Calculated properties

When the reaction WOCl4 → WOCl3* + Cl* at a full inhibitor layer of aniline (bound by aniline + OH* → C6H6N* + H2O; 4.5 per nm²), less one molecule per cell, on amorphous Al₂O₃ surface bearing 7.2 OH groups per nm² (1.11 nm² cell) is calculated with r2SCAN+rVV10 (remark: not checked against measurements; one patch of a glass that a learned potential made; the slab has a lower form), the reaction energy (from the separated reactants to the adsorbed products) is 1.17 eV.
We ran transition-state theory on optB88-vdW//r2SCAN+rVV10 on the reaction [C6H13S]* + MoO2Cl2 → Cl* + [C6H13S]MoO2Cl* at a full inhibitor layer of hexanethiol (bound by HexSH → C6H13S* + ½ H2; 5.9 per nm²), less one molecule per cell, on bare Mo(110) surface (1.54 nm² cell, gas at 10 Pa) (remark: not checked against measurements; from a constrained structure, not a true saddle; other bonds change too; the adsorbed precursor is ionized, so this holds only at about one per cell; the reference layer relaxed to a lower form; the top may be a constrained point on the way into the layer; with estimated vibrations) and found that its log10 of the net rate per site in s⁻¹, ignoring competing reactions (250 °C) is -3.7, its log10 of the net rate per site in s⁻¹, ignoring competing reactions (400 °C) is -2.9 and its log10 of the net rate per site in s⁻¹, ignoring competing reactions (550 °C) is -2.4.
When diethylzinc adsorbed on amorphous HfO₂ surface bearing 6.7 OH groups per nm² (1.19 nm² cell, gas at 10 Pa) is calculated with transition-state theory on r2SCAN+rVV10 (remark: not checked against measurements; one patch of a glass that a learned potential made), the log10 of the equilibrium fractional coverage by the intact molecule, ignoring reactions (250 °C) is -3.5.
When the reaction Ru(tmm)(CO)3 → C7H5O3Ru* + H* (by C-H scission; Ru(tmm)(CO)3 = tricarbonyl(trimethylenemethane)ruthenium) on bare NiAl(110) surface (0.92 nm² cell) is calculated with optB88-vdW//r2SCAN+rVV10 (remark: r2SCAN+rVV10 missed its lab check on barriers; a higher saddle may lie on the way; the adsorbed molecule has a nearly broken bond), the activation barrier (from the adsorbed state) is 0.85 eV.
We ran r2SCAN+rVV10 on a full inhibitor layer of butanethiol (bound by BuSH → C4H9S* + ½ H2) on W(110) with a (2×1) overlayer of 0.5 ML O in threefold hollow sites (1.70 nm² cell, 5.3 molecules per nm²) and found that its work function is 3.27 eV.
We ran rev-vdW-DF2//r2SCAN+rVV10 on the reaction [C6H5O3P]H* + Ru(EtCp)2 → [C6H5O3P]Ru(EtCp)* + EtCpH (Ru(EtCp)2 = bis(ethylcyclopentadienyl)ruthenium) at a full inhibitor layer of phenylphosphonic acid (bound by PhPO3H2 + OH* → PC6H6O3* + H2O; 3.4 per nm²) on amorphous SiO₂ surface bearing 4.1 OH groups per nm² (1.45 nm² cell) (remark: not checked against measurements; one patch of a glass that a learned potential made; the slab has a lower form) and found that its reaction energy (from the separated reactants to the adsorbed products) is 0.58 eV and its reaction energy (from the separated reactants to the separated products) is 1.38 eV.
When the reaction MoO2Cl2 → MoO2Cl* + Cl* at a full inhibitor layer of acetic acid (bound by AcOH → C2H3O2* + ½ H2; 7.2 per nm²) on bare Pt(111) (1.67 nm² cell, gas at 10 Pa) is calculated with transition-state theory on optB88-vdW//r2SCAN+rVV10 (remark: not checked against measurements; an inhibitor lifts off the surface, over an unknown barrier; from a constrained structure, not a true saddle; includes a rearrangement of the surface; the inhibitors move aside, over an unknown barrier; the product can fall back, so it assumes a further step that takes 1 s; the top may be a constrained point on the way into the layer; with estimated vibrations), the log10 of the net rate per site in s⁻¹, ignoring competing reactions (250 °C) is -7.9, the log10 of the net rate per site in s⁻¹, ignoring competing reactions (400 °C) is -8.8 and the log10 of the net rate per site in s⁻¹, ignoring competing reactions (550 °C) is -9.6.
We ran r2SCAN+rVV10 on the reaction C5H7N2* + H2O → IMe + OH* at a full inhibitor layer of 1,3-dimethylimidazol-2-ylidene (bound by IMe → C5H7N2* + ½ H2; 3.4 per nm²) on bare Cu(111) surface (1.48 nm² cell) (remark: this method missed its lab check on layers' densities and losses) and found that its activation barrier (from the adsorbed state) is 0.80 eV, its transition-state energy (relative to the separated reactants) is 0.32 eV, its reaction energy (from the separated reactants to the adsorbed products) is -0.56 eV, its reaction energy (from the separated reactants to the separated products) is 0.61 eV and its desorption energy of the gaseous product is 1.16 eV.
When MoCl5 adsorbed on a full inhibitor layer of CF3C2H4SH (bound by CF3C2H4SH → C3H4SF3* + ½ H2; 5.6 per nm²) on bare TiN(100) (1.78 nm² cell, gas at 10 Pa) is calculated with transition-state theory on r2SCAN+rVV10 (remark: not checked against measurements; with estimated vibrations), the log10 of the equilibrium fractional coverage by the intact molecule, ignoring reactions (400 °C) is -11.2.
When bis(ethylbenzene)molybdenum adsorbed on Cl-terminated Si(100)-(2×1), one Cl per surface dimer atom (1.18 nm² cell) is calculated with r2SCAN+rVV10 (remark: an electron probably moves on adsorption), the change in the cell's dipole moment on adsorption (positive if its positive end points outward) is 1.21 e Å, the zero-point correction to the adsorption energy is 0.05 eV and the harmonic entropy of adsorption (250 °C, 1 bar) is -195 J/(mol K).
When the reaction O-[C6H11]* + MoCl5 → O-MoCl4* + [C6H11]Cl at a full inhibitor layer of 3-hexyne (bound by hexyne + H* → C6H11*; 2.7 per nm²), less one molecule per cell, on amorphous WO₃ surface bearing 4.1 OH groups per square nanometer, a model of the native oxide on W metal (1.46 nm² cell) is calculated with HSE06-D3(BJ)//r2SCAN+rVV10 (remark: not checked against measurements; its electronic state is in doubt; may be too low, as electrons probably enter the slab's coarsely sampled conduction band; one patch of a glass that a learned potential made; other bonds change too), the reaction energy (from the separated reactants to the adsorbed products) is -0.28 eV and the reaction energy (from the separated reactants to the separated products) is -0.22 eV.
We ran r2SCAN+rVV10 on the reaction NiCp2 → C10H9Ni* + H* (by C-H scission; NiCp2 = bis(cyclopentadienyl)nickel) at a full inhibitor layer of (dimethylamino)trimethylsilane (bound by SiMe3(NMe2) → SiC5H14N* + ½ H2; 1.9 per nm²) on bare Ru(0001) surface (1.57 nm² cell) (remark: the inhibitors move aside, over an unknown barrier) and found that its Bader charge of the reacting Ru atom at the transition state is 0.10 e, its Bader charge of the reacting C atom at the transition state is -0.29 e and its Bader charge of the reacting H atom at the transition state is -0.05 e.
When the reaction Ru(cymene)(chd) → Ru(cymene)* + chd (Ru(cymene)(chd) = (1,3-cyclohexadiene)(p-cymene)ruthenium) on amorphous Si3N4 with 4.3 NH2 and 4.3 NH per nm² (1.16 nm² cell, gas at 10 Pa) is calculated with transition-state theory on optB88-vdW//r2SCAN+rVV10 (remark: r2SCAN+rVV10 missed its lab check on sticking probabilities; a lower path may exist; its edge-sharing tetrahedra may be unusually reactive; one patch of a glass that a learned potential made; the slab has a lower form), the log10 of the net rate per site in s⁻¹, ignoring competing reactions (150 °C) is -21.5, the log10 of the net rate per site in s⁻¹, ignoring competing reactions (250 °C) is -17.7, the log10 of the net rate per site in s⁻¹, ignoring competing reactions (350 °C) is -15.1 and the log10 of the net rate per site in s⁻¹, ignoring competing reactions (450 °C) is -13.3.
When H2 adsorbed on amorphous Ta2O5 with 4.7 OH per nm², carrying the product of O-H* + MoOCl4 → O-MoOCl3* + HCl (1.27 nm² cell, gas at 10 Pa) is calculated with transition-state theory on optB88-vdW//r2SCAN+rVV10 (remark: not checked against measurements; one patch of a glass that a learned potential made; the precursor's own reaction is doubtful; the slab has a lower form), the log10 of the equilibrium fractional coverage by the intact molecule, ignoring reactions (250 °C) is -7.6.
We ran transition-state theory on r2SCAN+rVV10 on MoO2Cl2 adsorbed on a full inhibitor layer of butylphosphonic acid (bound by BuPO3H2 → PC4H10O3* + H*; 3.8 per nm²), less one molecule per cell, on clean TiSi₂(001) with the C54 structure (1.57 nm² cell, gas at 10 Pa) (remark: not checked against measurements; the slab has a lower form; with estimated vibrations) and found that its log10 of the equilibrium fractional coverage by the intact molecule, ignoring reactions (400 °C) is -3.0.
We ran HSE06-D3(BJ)//r2SCAN+rVV10 on the reaction Ru(dmbd)(CO)2* + H2 → Ru(dmbd)(CO)2(H2) (which leaves the surface) on hydroxylated monoclinic ZrO2(-111), with 4.5 bridging OH per nm², carrying the product of Ru(dmbd)(CO)3 → Ru(dmbd)(CO)2* + CO (1.33 nm² cell) (remark: not checked against measurements) and found that its activation barrier (from the adsorbed state) is 0.82 eV, its transition-state energy (relative to the separated reactants) is 0.60 eV, its reaction energy (from the separated reactants to the adsorbed products) is 0.08 eV, its reaction energy (from the separated reactants to the separated products) is 0.85 eV and its desorption energy of the gaseous product is 0.77 eV.